Nb4VRu in P4/mmm was studied in SOGGA, where its density of states within about 0.4 eV of the Fermi energy equals 0.898 states/eV per atom.
Within rVV10, triclinic Pt2Ta2HfS10 in P-1 is found to have a density of states within about 0.4 eV of the Fermi energy of 0.316 states/eV per atom.
A Ga-for-Al substitution (Ga_Al) (next to 2 Ir and 6 Rh) in monoclinic Al6Rh5Ir in C2/m (1 out of 18) was studied in BEEF-vdW, where its density of states within about 0.4 eV of the Fermi energy equals 0.350 states/eV per atom.
A neutral Y vacancy (site 3 of 3) in CaY3Ag4 in P4/mmm (32-atom cell) was studied in HSE06 hybrid DFT, where its density of states within about 0.4 eV of the Fermi energy equals 0.631 states/eV per atom.
A Sn-for-Ir substitution (Sn_Ir) in cubic IrCr3 in Pm-3n (25% Sn-doped) was studied in GGA-PBEsol, where its density of states within about 0.4 eV of the Fermi energy equals 1.178 states/eV per atom.
Within rev-vdW-DF2, a Bi-for-Sn substitution (Bi_Sn) in inverse perovskite SnYb3O (1 out of 8) (remark: doubtful) is found to have a density of states within about 0.4 eV of the Fermi energy of 0.083 states/eV per atom.
Within r2SCAN meta-GGA, a neutral Sb-on-In antisite in InAlPSb in P3m1 (36-atom cell) is found to have a density of states within about 0.4 eV of the Fermi energy of 0.095 states/eV per atom.
Within HSE12s, orthorhombic SnNiCuAg in Ama2 is found to have a density of states within about 0.4 eV of the Fermi energy of 0.300 states/eV per atom.
Within r2SCAN meta-GGA, monoclinic ordered Sc3AsSe0.5S0.5 in Pm is found to have a density of states within about 0.4 eV of the Fermi energy of 0.624 states/eV per atom and an E_mix (ref. Sc3AsSe and Sc3AsS, both P21/m) of 4.633 meV/atom.
Within GGA-PBEsol, a neutral Pd-site vacancy (V_Pd) (next to 10 Pd and 2 Ta) in monoclinic Pd7Ta in C2/m (calculated in a cell of 32 atoms) is found to have a density of states within about 0.4 eV of the Fermi energy of 0.605 states/eV per atom.
Within GGA-PBEsol, a N-for-C substitution (N_C) in cubic AuNi3C in Pm-3m (1 out of 7) is found to have a density of states within about 0.4 eV of the Fermi energy of 0.923 states/eV per atom, a total spin magnetic moment of the cell of 0.000 Bohr magnetons and a largest on-site spin moment of 0.000 Bohr magnetons.
Within GGA-PBEsol, a Ga-for-Al substitution (Ga_Al) in tetragonal Al2PtHf2 in P4/mbm (1 out of 16) is found to have a density of states within about 0.4 eV of the Fermi energy of 0.410 states/eV per atom.
Within r2SCAN meta-GGA, an Ir-for-Rh substitution (Ir_Rh) in hexagonal Rh3W in P63/mmc (1 out of 18) (remark: doubtful: the average over energy may be far from the value at the Fermi level itself, and can even change the other way) is found to have a density of states within about 0.4 eV of the Fermi energy of 0.679 states/eV per atom.
A neutral Co-site vacancy (V_Co) in tetragonal OsCoSr2O6 (calculated in a cell of 40 atoms) was studied in GGA-PBEsol (remark: doubtful), where its density of states within about 0.4 eV of the Fermi energy equals 0.597 states/eV per atom, its spin polarisation near the Fermi level equals -20.65 %, its total spin magnetic moment of the cell equals 7.465 Bohr magnetons and its largest on-site spin moment equals 2.558 Bohr magnetons.
Within optB86b-vdW, a Ga-for-B substitution (Ga_B) in hexagonal AlB2 (aluminium diboride) in P6/mmm (1 out of 48) is found to have a density of states within about 0.4 eV of the Fermi energy of 0.127 states/eV per atom.
An As-for-Te substitution (As_Te) (site 2 of 4) in trigonal VW3S4Te4 in P3m1 (1 out of 16) was studied in HSE06+D3(BJ), where its density of states within about 0.4 eV of the Fermi energy equals 0.101 states/eV per atom, its spin polarisation near the Fermi level equals -53.29 %, its total spin magnetic moment of the cell equals 4.851 Bohr magnetons and its largest on-site spin moment equals 1.406 Bohr magnetons.
Within HSE06 hybrid DFT, neutral antisite Ni on the Ge sublattice (Ni_Ge) in hexagonal Ni3Ge in P63/mmc (calculated in a cell of 24 atoms) is found to have a density of states within about 0.4 eV of the Fermi energy of 0.344 states/eV per atom, a spin polarisation near the Fermi level of -22.25 % and a largest on-site spin moment of 1.007 Bohr magnetons.
Within r²SCAN+D3(BJ), monoclinic ordered Hf0.5Zr0.5SeTe in Pm is found to have a density of states within about 0.4 eV of the Fermi energy of 0.157 states/eV per atom.
Within DFT-LDA, tetragonal Zn2Pd8Se in P4/mmm is found to have a density of states within about 0.4 eV of the Fermi energy of 0.683 states/eV per atom.
Within r2SCAN meta-GGA, Pd6AuIn8 in R-3 is found to have a density of states within about 0.4 eV of the Fermi energy of 0.347 states/eV per atom.
Neutral antisite Ti on the W sublattice (Ti_W) (site 1 of 3) in trigonal W3Ti2Hf3C4 in P3m1 (calculated in a cell of 48 atoms) was studied in r²SCAN+rVV10+SOC, where its density of states within about 0.4 eV of the Fermi energy equals 0.672 states/eV per atom.
Within vdW-DF-C09, orthorhombic Ni4Zr2HfGe2Si2 in Immm is found to have a density of states within about 0.4 eV of the Fermi energy of 0.406 states/eV per atom.
Within HSE06 hybrid DFT, a neutral Te-site vacancy (V_Te) in trigonal Bi2La3Te in P-3m1 (calculated in a cell of 24 atoms) is found to have a density of states within about 0.4 eV of the Fermi energy of 0.379 states/eV per atom.
A neutral Mg vacancy (next to 10 Mg and 2 Zn) in Mg5Zn in R32 (48-atom cell) was studied in HSE06 hybrid DFT (remark: doubtful), where its density of states within about 0.4 eV of the Fermi energy equals 0.286 states/eV per atom.